Computed values

Compound	Space group	System	Theory	Remark	Result
titanium aluminum nitride (Ti2AlN)	P63/mmc, hexagonal	C trapped at a vacancy of Ti, C neighbors: 3 Al + 3 Ti, incl. vacancy formation energy, μ(C) = μ(diamond), μ(Ti) = μ(elemental Ti)	PBEsol on rescaled r2SCAN geometries	not checked against measurements; a site further from the vacancy may bind it more	solution energy (without zero-point energy) 4.94 eV
single Rh impurity atom in densified SiO2 glass	-	q = 0, average of the lowest-energy sites of the cells	DD-PBE0 on r2SCAN geometries	not checked against measurements; the glass is a bond-switching model	solution energy (against a free Rh atom) -0.65 eV